InSnSe (R-3m), orbitals: In Se Sn; r2SCAN+rVV10; share of In s in the states at a free layer's Fermi level 16 %; share of In p in the states at a free layer's Fermi level 6 %; share of Se s in the states at a free layer's Fermi level 4 %; share of Se p in the states at a free layer's Fermi level 12 %; share of Sn s in the states at a free layer's Fermi level 0.00 %; share of Sn p in the states at a free layer's Fermi level 60 %